First-principles data

1. rhombohedral phosphorus, r2SCAN lattice parameters and atomic positions: r2SCAN + Boltzmann transport with a constant mean free path (remark: not checked against measurements; without dispersion, so weakly bound layers or chains may lie too far apart) [ρ(B) − ρ(0)]/ρ(0) (orbital, B ⊥ J, mean of three axes, Bλ = 100 T nm) 4.2 %, [ρ(B) − ρ(0)]/ρ(0) (orbital, B ⊥ J, mean of three axes, Bλ = 1000 T nm) 120 %, orbital Δρ/ρ (B ∥ I, three-axis average, Bℓ = 100 T nm) 1.9 %, orbital Δρ/ρ (B ∥ I, three-axis average, Bℓ = 1000 T nm) 38 %